{"compound": "TiPtAu", "system": "film, in (001) orientation,, about 8 Å thick (on the ordered crystal's own axes), with Zn for the outermost Au", "method": "PBEsol", "avg. NN distance rNN [Å]": 2.635, "vertical height h between the lowest and highest atoms [Å]": 6.885, "nearest-neighbour separation between a substitutional atom and the host film [Å]": 2.633}
{"compound": "Zr2Ge", "space_group": "P4/nmm", "system": "(001) surface, 7.7 Å film", "method": "r2SCAN", "avg. NN distance rNN [Å]": 2.807, "slab thickness between the outermost nuclei [Å]": 5.043, "minimum distance between any two atoms [Å]": 2.796}